DFT results

Crystal, Symmetry, System, Functional, Surface energy [J/m2]
RhPd4Ni4, I4/mmm, "(110) surface, 5.6 Å film", MACE-MPA-0 (machine-learned potential), 1.57